First-principles data

PoS (P1) / r2SCAN shifted to the HSE06 gap with spin–orbit coupling / calculated onset above band gap: 0.43 eV / onset of direct absorption at 10 per μm: 1.40 eV / direct absorption at 589 nm: 53 per μm / efficiency of an ideal solar cell 0.5 μm thick by direct absorption: 16.1 %
tetragonal Ge1 O5 Sr3 (I4/mcm) / r2SCAN meta-GGA / volume: 14.8 Å³ per atom
tetragonal Cu1 Ir9 Nb2 (P4/mmm) / r2SCAN meta-GGA / reflectance (450 nm): 66 % / reflectance (550 nm): 61 % / reflectance (633 nm): 62 % / reflectance (650 nm): 62 %
orthorhombic Mg1 Rh1 Zr1 (Pnma) / r2SCAN meta-GGA / mean Bader charge (Mg): 1.48 e / mean Bader charge (Zr): 1.34 e / mean Bader charge (Rh): -2.82 e